- rhombohedral Rb3NbSeTe3 (R3m), V_Nb^0 center, 32-atom supercell: DFT-r2SCAN total spin magnetic moment of the cell 0.999 μ_B, largest on-site spin moment 0.128 μ_B
- orthorhombic InGaAs2 (C222), In_As^0 center (site 2 of 2), 24-atom supercell: LAK (remark: doubtful: the moment doesn't fit the electron count, so bands are partly filled on this k-mesh) total spin magnetic moment of the cell 0.666 μ_B, largest on-site spin moment 0.116 μ_B